Formula  Space group  Case  Method  Remark  Result  experimental value
PtSi  Pnma, orthorhombic  (201) slab, outer planes as cut: Si/Pt/Pt/Si at depths of 0.0/0.1/1.1/1.2 Å, axes: 5.7 × 3.6 × 6.0 Å  r2SCAN+rVV10//rev-vdW-DF2  not checked against measurements  work function 5.27 eV  PtSi (Pnma): work function 4.97 eV
Cu  Fm-3m, cubic  (111) cleavage through a layer of substitutional Au on Cu sites, Au coverage 4.52 atoms nm⁻² or 1 per 4 primitive 1×1 cells, no net cell charge, cleavage through a 2.06 Å interlayer gap, Au on the relaxed free surface after separation  r2SCAN meta-GGA  -  work function (of the face with Au) 4.99 eV  -
bare NiAl(110)  -  -  r2SCAN on r2SCAN+rVV10 geometries  -  work function 4.83 eV  -
Rh(111) with Zn in a quarter of its top layer  -  -  DFT (PBEsol)  the added element's arrangement is assumed  work function 5.11 eV  -
W(110) with Sb in a quarter of its top layer  -  -  r2SCAN+rVV10  the added element's arrangement is assumed  work function 4.42 eV  -
TiSi  Pnma, orthorhombic  (111) slab, outer planes as cut: Ti/Si/Ti/Si at depths of 0.0/0.3/0.4/1.0 Å, axes: 6.5 × 3.6 × 5.0 Å  optB88-vdW//rev-vdW-DF2  not checked against measurements  work function 3.96 eV  -
fcc Co(100)  -  -  r2SCAN+rVV10  -  work function 4.43 eV  -
two layers of pseudomorphic Ag on Ru(0001)  -  -  DFT (PBEsol)  the added element's arrangement is assumed  work function 4.76 eV  -
CoSi  P213, cubic  (310) slab, outer planes as cut: Co/Si/Co/Co at depths of 0.0/0.3/0.4/0.5 Å  r2SCAN+rVV10//rev-vdW-DF2  not checked against measurements  work function 4.38 eV  CoSi (P213): work function 4.87 eV (polycrystal)
WSi2  -  (2 2 -1) surface, C11b structure, unreconstructed, vicinal to (110), second lowest-energy edge termination in PBEsol at midway chemical potentials, whose least coordinated atom is Si with 5 neighbours, stoichiometric  r2SCAN+rVV10 on rescaled PBEsol geometries  not checked against measurements  work function 4.44 eV  -
NiSi  Pnma, orthorhombic  (102) slab, outer planes as cut: Si/Ni/Si/Si at depths of 0.0/0.1/0.3/0.4 Å, axes: 5.2 × 3.4 × 5.6 Å  optB88-vdW//rev-vdW-DF2  not checked against measurements  work function 4.87 eV  NiSi (Pnma): work function 4.84 eV
Al  Fm-3m  (557) surface, unreconstructed, vicinal to (111)  LDA on rescaled PBEsol geometries  not checked against measurements  work function 4.27 eV  Al (fcc, Fm-3m): work function 4.3 eV